Computed values

Formula; Space group; Case; Theory; Result
La2TaNbO8; C2; -; DFT-HSE06; calculated band gap 5.4 eV
NbTe2; P-6m2; two-dimensional (2D) nanosheet, 3L; rVV10; cleavage energy 0.6 J/m^2
Rh4NiZnIn2; P4/mmm; -; DFT-r2SCAN; "length of lattice vector a 4.369 angstrom; unit-cell edge length c 6.171 angstrom"
ThIr2Ge2; P4/nmm; neutral vacancy on the Th sublattice (V(Th)), supercell of 40 atoms; DFT-r2SCAN; "mean outward NN displacement Δr around the defect -0.018 angstrom; displacement d_max of the most displaced host atom 0.113 angstrom"